compound	space group	case	functional	calculated VBM–CBM gap [eV]
Mg$_{2}$ZrO$_{4}$	Pbam	-	SCAN0	6.68
β-Ag$_{2}$CdI$_{4}$	I$\bar{4}$2m	biaxially strained by +2.4% in the (100) plane, cell otherwise fixed	DFT-HSE06	2.95
VTe$_{2}$	P$\bar{6}$m2	in the MoTe$_{2}$ lattice	DFT-HSE06	0.67
KNaMgTe$_{2}$	I$\bar{4}$m2	-	DFT-PBEsol	1.64
Y2Ag4Ga3Si	Amm2	-	DFT-PBEsol	0.00
MgSe2	I4/mcm	-	WC	0.00
SrMg$_{2}$AsSb	P3m1	in the CaMg$_{2}$AsSb lattice	DFT-r2SCAN	1.28
Ag$_{2}$ZnSiO$_{4}$	Pc	-	revPBE0	3.02